[r2SCAN+U] PdFeF6 in R-3: calculated smallest direct gap = 0.63 eV
[r2SCAN] MoNi4Pt3 in I4/mmm: real part of the dielectric function at 633 nm = -15, absorptive part ε_2 of the complex permittivity for 633 nm light = 33